Calculated properties

With vdW-DF2, we obtain for H2S on clean Ta(110) (0.81 intact molecules per nm²) (remark: at best metastable, as a reacted form is lower in r2SCAN+rVV10) a min. d(S–Ta), adsorbate S to surface Ta of 2.64 Å.